| Compound | System | Theory | Remark | Result |
|---|---|---|---|---|
| third TS of the aqueous Si(OH)F2-OSi(OH)3 + HF reaction (Si-O bond-breaking pathway, cluster model of SiO2) | 3 further explicit waters, etchant at 1 mol/L, associative path; at this point: Si-O breaks | ωB97M-V/SMD//B3LYP-D4 | - | bond order (Wiberg) of the Si–O linkage to the departing fragment 0.24; intrinsic atomic orbital partial charge on the central silicon atom 2.06 e; IAO partial charge of the leaving oxygen atom -0.87 e |
| amorphous InGaZnO4 | Ga atom (bonded to 5 O; 2.34 Å from the defect) at interstitial H (charge +1; as a hydroxyl; nearest metals Ga at 2.3 Å, In at 2.6 Å, Ga at 2.6 Å, Zn at 2.7 Å and Ga at 2.9 Å) | LAK on r2SCAN geometries | such values missed their lab check; a learned potential made the glass | ⁷¹Ga QCC (C_Q) -11.9 MHz |
| amorphous Si3N4 slab terminated by NH2 (4.3 nm⁻²) and NH (4.3 nm⁻²) | C atom (in C6MoO6; bonded to O and Mo, and to N of the surface) of reacted Mo(CO)6 (turned into C6H2MoNO6 (with NH2 from the slab, on Si)), at a coverage of 0.86/nm² | r2SCAN+rVV10 | one small patch, and a learned potential made the glass; the surface is metastable, as it has a lower form; other products may be lower | internuclear distance of the carbon-oxygen bond 1.34 Å; internuclear distance of the carbon-molybdenum bond 2.19 Å; bond length between adsorbate C and surface N 1.32 Å; height h above the top non-H atom of the adsorbate-free slab 0.0 Å |
| amorphous SiO2 with 4.1 OH per nm² | reaction [C5H9O2]* + MoO2Cl2 → Cl* + [C5H9O2]MoO2Cl at a full inhibitor layer of pivalic acid (bound by tBuCOOH + OH* → C5H9O2* + H2O; 2.8 per nm²), 1.45 nm² cell, gas at 10 Pa | transition-state theory on HSE06-D3(BJ)//r2SCAN+rVV10 | not checked against measurements; one patch of a glass that a learned potential made; the slab has a lower form; with estimated vibrations | log10 of the surface reaction rate constant relative to the adsorbed state, k in s⁻¹, T = 400 °C -0.8 |
| CH3CHCH2* → CH3CHCH* + H* on the Si-terminated NbSi2(10-12) surface | - | harmonic transition-state theory on optB88-vdW//rev-vdW-DF2 | the same calculation in rev-vdW-DF2 missed its lab check on barriers | log10(k1/s⁻¹), forward step, T = 200 °C 5.4; log10(k1/s⁻¹), forward step, T = 300 °C 6.7; log10(k1/s⁻¹), forward step, T = 400 °C 7.7; 300 °C reverse rate constant per site at unit coverages, log10(k/s⁻¹) 3.1; log₁₀ of the surface reaction probability per collision from the gas phase at 300 °C -2.4 |
| Si(100) (2×1) reconstructed surface with every dimer atom capped by one Cl | reaction Ge2H6 → GeH2(GeH3)* + H* (opening one of the surface's Si-Si bonds), cell footprint 1.18 nm² | r2SCAN+rVV10 | not checked against measurements | adsorbed-product state energy with respect to the isolated reactants 0.52 eV |
| zinc-doped InAs (F-43m) with a dopant concentration of 6.6×10²⁰ atoms/cm³ (3.7% of the indium replaced) | ordered doping with neutral centers, lattice parameters constrained to undoped r2SCAN+rVV10 values, excluding spin-orbit coupling | r²SCAN | the same calculation in HSE06 missed its lab check | calculated bandgap shift upon doping, measured between the host-like band edges 0.005 eV |
| bare Mo(110) | reaction [C5H7O2]* + Ru(tmm)(CO)3 → [C5H7O2]Ru(tmm)(CO)2* + CO (Ru(tmm)(CO)3 = tricarbonyl(trimethylenemethane)ruthenium) at a full inhibitor layer of acetylacetone (enol) (bound by Hacac → C5H7O2* + ½ H2; 3.3 per nm²), less one molecule per cell,, 1.54 nm² cell | r2SCAN+rVV10 | not checked against measurements; from a constrained structure, not a true saddle; the constraint may raise the top | TS energy relative to separated reactants 0.56 eV; activation barrier from the adsorbed state 1.15 eV |